PBEsol run on tetragonal Heusler Rh2FeSn finished: volume = 15 Å3/atom
r²SCAN+rVV10, corrected for spin-orbit coupling run on La4InSbS9 in P41212 finished: formation energy per atom = -1.9 eV atom⁻¹
PBEsol run on Li2PbGeS4 in I-42m finished: formation energy per atom = -0.8 eV atom⁻¹
BEEF-vdW run on alpha-tungsten monoboride in I41/amd finished: cell parameter a = 3.144 angstrom, cell length c = 16.976 angstrom [measured: a = 3.11, c = 16.92 Å (tetragonal)]